Crystal  Symmetry  System  Method  Formation energy per atom [eV atom⁻¹]  lab value
monoclinic Na₂O₂·8H₂O  #15  -  r²SCAN  -1.1  -
SrCaSn  Pnma  -  r²SCAN  -0.8  -
Th2NiSi3  Fmmm  -  r²SCAN  -0.9  -
NiMo6Te8  P1  -  r²SCAN  -0.3  -
trigonal BiPO₄  -  -  r²SCAN  -2.1  BiPO4 (monoclinic, P21/c): formation enthalpy = -1173 kJ/mol
triclinic NaCdGeAs₂  #2  -  r²SCAN  -0.3  -
Lu3Cu4Sn4  Immm  -  r²SCAN  -0.5  -
Al2SbP  I-42d  -  r2SCAN+rVV10  -0.4  -
monoclinic InGa₂AlO₆  #8  -  r2SCAN+rVV10  -2.3  -
tetragonal In₂SiTe  #122  -  r2SCAN+rVV10  -0.1  -
tetragonal NdBi₂O₄Cl  #123  -  r²SCAN  -2.2  -
cubic Zr₁₂Zn₁₂F  #216  no spin  r²SCAN  -0.5  -
trigonal ordered Mg₀.₂Zn₀.₈O  #156  -  r2SCAN+rVV10  -1.9  -
Sn2O3  P21/c  -  r²SCAN  -1.7  -
orthorhombic NaInSn₂  #19  -  r2SCAN+rVV10  -0.2  -
trigonal LaHfSbO₆  #149  -  HSE  -2.8  -